DFT results

Q: What does r²SCAN give for In4P3As (Amm2)?
A: The theoretical min. direct gap is 0.553 eV.

Q: What does AM05 give for cubic Ca₂AuN (No. 225) (under an applied pressure of 5 GPa)?
A: The theoretical min. direct gap is 0.670 eV.